DFT results

1. In2STe2(100) surface (Imm2, No. 44), 4.4 Å film: DFT-HSE06 computed band gap 2.52 eV
2. LaLu3W6O24 (lanthanum lutetium tungsten oxide) (P1, No. 1): DFT-r2SCAN computed band gap 4.05 eV
3. BaIrP (barium iridium phosphide) (Cmce, No. 64), (001) facet, 3.8 Å film: HSE06+BSE binding energy of the lowest direct exciton 0.648 eV, energy of the lowest bright exciton 0.662 eV
4. YMnGe (yttrium manganese germanide), (001) surface slab, about 14 Å thick (on the ordered crystal's own axes), with La for the outermost Y: DFT-PBEsol magnetic moment 0.66 μB/atom
5. Rh-In compound RhIn5 (I4/mcm, No. 140), Rh(i)[0] center, 24-atom cell: DFT-HSE06 density of states within about 0.4 eV of the Fermi level 0.301 states/eV per atom
6. Th4PNAs2O2 (Pm, No. 6): DFT-HSE06 (remark: doubtful) hole mass (harmonic mean over directions) 0.751 m_e
7. CoAlO4 (Cmmm): DFT-HSE06 computed band gap 0.00 eV
8. Y-Ir-Pd-Ga compound Y2IrPd3Ga4 (P-4m2, No. 115), V(Ga)[0] center (site 3 of 3), 30-atom cell, from the pure elements: r²SCAN+SOC (remark: doubtful: it includes the strain energy of another functional's geometry) formation energy 2.00 eV
9. ordered RbTl2Ta0.5Nb0.5Se4 (P-42m, No. 111): DFT-HSE06 median energy of the optical transitions 5.191 eV
10. Sc-W compound ScW (P4/nmm, No. 129), (001) facet, 22.5 Å film: SOGGA work function 3.03 eV
11. Ta-Ir-Rh compound Ta3IrRh2 (P4/mmm, No. 123): DFT-HSE06 density of states within about 0.4 eV of the Fermi level 0.630 states/eV per atom
12. La-In compound La5In3 (I4/mcm, No. 140), (101) facet, 11.0 Å film: DFT-PBEsol surface energy 0.88 J/m2